formula & case & theory & remark & result \\
\hline
low quartz (silica) & substitutional Zr impurity at the Si site next to an O vacancy defect, charge +1, spin 1/2, about C1 symmetry, nucleus: O with 2 Si at 1.58 to 1.64 Å, 1.58 Å from the atom with the most spin & DFT-HSE06 & this charge is never the stable one & principal ¹⁷O hyperfine value (smallest in size) -24.8 MHz; principal ¹⁷O hyperfine value (middle in size) -25.4 MHz; principal ¹⁷O hyperfine value (largest in size) -60.7 MHz; core-polarization part of the isotropic ¹⁷O hyperfine coupling 9.02 MHz \\
AlH$_{2}$(hfac) adsorbed on the Cu(111) surface & hfac: hexafluoroacetylacetonate & RPBE//rev-vdW-DF2 & the same calculation in rev-vdW-DF2 missed its lab check; a bond is so stretched that an adsorbate may be little more than its pieces & adsorption energy (negative if bound) -0.37 eV; formation energy (against Al(s), H2O(g), CH4(g), HF(g) and H2(g)) 10.13 eV \\
gas-phase dissociation Mo(PhEt)(CO)2 → Mo(CO)2 + PhEt & PhEt: ethylbenzene & PBE0-D3(BJ)//ωB97X-D3(BJ) & not checked against measurements; a ground state's spin is unsure & bond dissociation energy at 0 K 3.00 eV \\
the reaction 3 Ir(C2H4)2Cp(g) + 5 SiH3N(CH3)2(g) → Ir3Si5(s) + 3 CpH(g) + 17/2 C2H4(g) + 5 HCN(g) + 27/2 H2(g) & - & ωB97M-V with measured sublimation enthalpies and rev-vdW-DF2's formation energy of the solid & this method missed its lab check & reaction enthalpy at 298 K 6.40 eV \\
the reaction Rh(CH2CHCH2)(CO)2* + H* → Rh(CO)2* + CH3CHCH2* on Al/Rh-terminated RhAl(110) & - & harmonic transition-state theory on optB88-vdW//rev-vdW-DF2 & the same calculation in rev-vdW-DF2 missed its lab check on barriers; the saddle is only one stage's, and another may be higher; DFT didn't follow the whole path & log10 of the forward rate constant in s⁻¹ (200 °C, per site at unit coverages) 4.5; log10 of the forward rate constant in s⁻¹ (300 °C, per site at unit coverages) 6.0; log10 of the forward rate constant in s⁻¹ (400 °C, per site at unit coverages) 7.0; log10 of the backward rate constant in s⁻¹ (300 °C, per site at unit coverages) 4.1 \\
wurtzite GaN with Sc on 33.3% of the cation sites, with the dopants filling whole columns along c & stress-free, Ga32Sc16N48 cell, lowest unconstrained path found for polarization reversal in 48 formula units & DFT (LDA) & not checked against measurements & switching barrier 91.1 meV per formula unit \\
Si–O bond cleavage by aqueous HF$_{2}$⁻ at SiF$_{2}$-O in the SiF$_{2}$O(SiH$_{2}$O)$_{2}$ ring (a cluster model of strained SiO$_{2}$) & explicit solvation by 3 further H2O, 1 mol dm⁻³ etchant, by an associative mechanism & LC-ωPBE-D3(BJ)/SMD//B3LYP-D4 & this method missed its lab check & Gibbs energy barrier at 25 °C (largest rise from the reactants or any minimum reached first) 25.8 kJ/mol; log10 of the Eyring rate per bond in s⁻¹ (25 °C, 1 mol/L of etchant) 8.3 \\
silicon dangling bond back-bonded to three carbon atoms near the interface of SiO$_{2}$ with the (11-20) face of 4H-SiC & 0.8 Å into the 4H-SiC from interface 2, total charge 0, reaction: Si-H → bare Si + H in a nearby bond & HISS + transition-state theory with a kT/h prefactor & one path at one site in one model; the bonds that change differ from those named; an end point may not be fully relaxed; a higher saddle may be missing; more than one step, with one saddle converged; the same calculation in HSE06 missed its lab check & log10 of the zero-point-corrected forward rate per second (at 125 °C) -43.3; log10 of the zero-point-corrected forward rate per second (at 400 °C) -20.1 \\